DFT results

We ran r2SCAN + spin-orbit coupling on C10H26O6P2Sn [#2] and found that its hole-band spin splitting is 0.00 meV, its valence-band linear Rashba/Dresselhaus spin-splitting coefficient is 0.00 eV Å, its spin splitting of the conduction band is 0.00 meV and its k-linear conduction-band spin-splitting coefficient is 0.00 eV Å. We ran r2SCAN + spin-orbit coupling on Na3BO3 [#14] and found that its hole-band spin splitting is 0.00 meV, its valence-band linear Rashba/Dresselhaus spin-splitting coefficient is 0.00 eV Å, its spin splitting of the conduction band is 0.00 meV and its k-linear conduction-band spin-splitting coefficient is 0.00 eV Å. When C6H4Cl4GaNSTe [P-1] is calculated with r2SCAN + spin-orbit coupling, the hole-band spin splitting is 0.00 meV, the valence-band linear Rashba/Dresselhaus spin-splitting coefficient is 0.00 eV Å, the spin splitting of the conduction band is 0.00 meV and the k-linear conduction-band spin-splitting coefficient is 0.00 eV Å. We ran r2SCAN + spin-orbit coupling on RbAcSeS [R3m] and found that its hole-band spin splitting is 0.00 meV and its spin splitting of the conduction band is 0.00 meV. We ran r2SCAN + spin-orbit coupling on LaZn3P3 [#176] and found that its hole-band spin splitting is 0.00 meV, its valence-band linear Rashba/Dresselhaus spin-splitting coefficient is 0.00 eV Å, its spin splitting of the conduction band is 0.00 meV and its k-linear conduction-band spin-splitting coefficient is 0.00 eV Å. We ran r2SCAN + spin-orbit coupling on PbHCl3 [#2] and found that its hole-band spin splitting is 0.00 meV, its valence-band linear Rashba/Dresselhaus spin-splitting coefficient is 0.00 eV Å, its spin splitting of the conduction band is 0.00 meV and its k-linear conduction-band spin-splitting coefficient is 0.00 eV Å. When ScAsTe [#62] is calculated with r2SCAN + spin-orbit coupling, the hole-band spin splitting is 0.00 meV, the valence-band linear Rashba/Dresselhaus spin-splitting coefficient is 0.00 eV Å, the spin splitting of the conduction band is 0.00 meV and the k-linear conduction-band spin-splitting coefficient is 0.00 eV Å. We ran r2SCAN + spin-orbit coupling on Lu2S2BrCl [Pmm2] and found that its hole-band spin splitting is 0.00 meV and its spin splitting of the conduction band is 0.00 meV. When CaBi2O5 [#14] is calculated with r2SCAN + spin-orbit coupling, the hole-band spin splitting is 0.00 meV, the valence-band linear Rashba/Dresselhaus spin-splitting coefficient is 0.00 eV Å, the spin splitting of the conduction band is 0.00 meV and the k-linear conduction-band spin-splitting coefficient is 0.00 eV Å. We ran r2SCAN + spin-orbit coupling on C7H8N2O3 [#62] and found that its hole-band spin splitting is 0.00 meV, its valence-band linear Rashba/Dresselhaus spin-splitting coefficient is 0.00 eV Å, its spin splitting of the conduction band is 0.00 meV and its k-linear conduction-band spin-splitting coefficient is 0.00 eV Å. We ran r2SCAN + spin-orbit coupling on ordered Ga0.25Al0.75N [#31] and found that its hole-band spin splitting is 0.00 meV and its spin splitting of the conduction band is 0.00 meV. When H2SO4 [C2/c] is calculated with r2SCAN + spin-orbit coupling, the hole-band spin splitting is 0.00 meV, the valence-band linear Rashba/Dresselhaus spin-splitting coefficient is 0.00 eV Å, the spin splitting of the conduction band is 0.00 meV and the k-linear conduction-band spin-splitting coefficient is 0.00 eV Å. We ran r2SCAN + spin-orbit coupling on RbCdSbBr6 [P312] and found that its hole-band spin splitting is 35 meV and its spin splitting of the conduction band is 370 meV. When SrAs4 [#92] is calculated with r2SCAN + spin-orbit coupling, the hole-band spin splitting is 53 meV and the spin splitting of the conduction band is 6 meV. We ran r2SCAN + spin-orbit coupling on Na5CuAs2 [#194] and found that its hole-band spin splitting is 0.00 meV, its valence-band linear Rashba/Dresselhaus spin-splitting coefficient is 0.00 eV Å, its spin splitting of the conduction band is 0.00 meV and its k-linear conduction-band spin-splitting coefficient is 0.00 eV Å. We ran r2SCAN + spin-orbit coupling on SiO2 [#72] and found that its hole-band spin splitting is 0.00 meV, its valence-band linear Rashba/Dresselhaus spin-splitting coefficient is 0.00 eV Å, its spin splitting of the conduction band is 0.00 meV and its k-linear conduction-band spin-splitting coefficient is 0.00 eV Å.